First-principles data

Calculations on the aqueous conversion of [Ce(C6H4O2)2(OH)(H2O)]²⁻ (roughly trigonal prismatic, doublet, ligand bound by 4 phenolic O) to [Ce(C6H4O2)2(OH)]²⁻ (square pyramidal, doublet, ligand bound by 4 phenolic O) (balanced by liquid water; ligand, in any protonation state: catecholate) with PBE0-D3(BJ)/SMD//B3LYP-D4 with no outer waters (remark: not checked against measurements) yield a standard-state Gibbs free energy change (25 °C) of -1.2 kJ mol⁻¹.